Simulation summary

Calculations on a pair made of nitrogen on the oxygen site and aluminum on the zirconium site in monoclinic zirconium(IV) oxide (No. 14) (charge +3, spin 1/2, on the O site with 3 Zr at a mean 2.09 Å, about C1 symmetry, nucleus: Zr with 6 O at 2.01 to 2.28 Å and 1 N at 2.86 Å, 2.86 Å from the atom with the most spin) with PBEsol on HSE06 geometries yield a ⁹¹Zr nuclear quadrupole coupling constant (NQCC) of 55.9 MHz and an integrated spin magnetization in the atom's Voronoi volume of 0.023 electrons.